formula & symmetry & method & result \\
\hline
Y2Ti2O7 & C2/m & GW (G0W0 from r2SCAN) & calculated least direct gap 6.43 eV; quasiparticle weight at valence top 0.76; quasiparticle weight at conduction bottom 0.75; calculated band gap with spin-orbit coupling 6.37 eV; calculated least direct gap with spin-orbit coupling 6.43 eV \\
TiBe12 & I4/mmm & r²SCAN & mean Bader charge (Ti) 1.30 e; mean Bader charge (Be) 0.93 e \\
Cs2TiSe4 & C2/m & r2SCAN+rVV10 shifted to the HSE06 gap & refractive index at 589 nm (along b) 2.22; refractive index at 589 nm (at 19° from c) 2.33; refractive index at 589 nm (at 12° from a) 2.75 \\
KEu(SeO4)2 & P-1 & r²SCAN & net moment 0.5 μB per atom \\
Mn2VGa & Fm-3m & r²SCAN & interband ε2 (3 eV) 20; interband ε2 (5 eV) 8.4 \\
GdYV2O8 & I-4m2 & r²SCAN & effective density of valence states at 300 K 3.8e+20 per cm³; distance to the next valence band of its spin 0.02 eV; distance to the valence top of the other spin 0.01 eV \\
ZrFeNiSi2 & I-4m2 & r²SCAN & field gradient Vzz (Zr) -1.43 ×10²¹ V/m²; field gradient's asymmetry (Zr) 0.19; quadrupole coupling size (Zr) 6.07 MHz; highest NQR line (Zr) 1.81 MHz; field gradient Vzz (Fe) 0.81 ×10²¹ V/m²; field gradient's asymmetry (Fe) 0.54 \\
Tl2CaPaTe4 & P2/m & r2SCAN+rVV10 & volume 35 Å³ per atom \\
BaCa2Zn & P4mm & r²SCAN & colour CIELAB (L*) 84; colour CIELAB (a*) -2; colour CIELAB (b*) 14; colour CIELAB (C*) 14 \\
Mg2RuSi & P63/mmc & r²SCAN & mean Bader charge (Mg) 1.52 e; mean Bader charge (Ru) -2.77 e; mean Bader charge (Si) -0.27 e \\
α-SnO & P4/nmm & r2SCAN+rVV10 & interband onset 2.26 eV; sunlight absorbed by an opaque piece 73 %; daylight through a 10 nm film 68 %; width of hyperbolic range 0.00 eV; mean interband ε2 from 800 to 2500 nm 0.00 \\
CuNi3O6 & Cmmm & r2SCAN+U & states at the Fermi level per eV per atom of its element (Cu 3d) 0.13; states at the Fermi level per eV per atom of its element (Ni 3d) 0.15; states at the Fermi level per eV per atom of its element (O 2p) 0.096 \\
Ca2MgPd3Ge4 & P-4m2 & r²SCAN & field gradient Vzz (Ca) 1.45 ×10²¹ V/m²; field gradient's asymmetry (Ca) 0.03; quadrupole coupling size (Ca) 1.43 MHz; highest NQR line (Ca) 0.306 MHz; field gradient Vzz (Mg) -0.13 ×10²¹ V/m²; field gradient's asymmetry (Mg) 0.00 \\
V5Mn4Pd & P4/mmm & r²SCAN & interband ε2 (0.5 eV) 77; interband ε2 (0.75 eV) 36; interband ε2 (1 eV) 25; interband ε2 (1.25 eV) 22; interband ε2 (1.5 eV) 20; interband ε2 (2 eV) 19 \\
NiIn2 & Fddd & r²SCAN & calculated band gap 0.0 eV \\
NbVB & I4/mmm & r²SCAN & energy of formation -0.6 eV per atom \\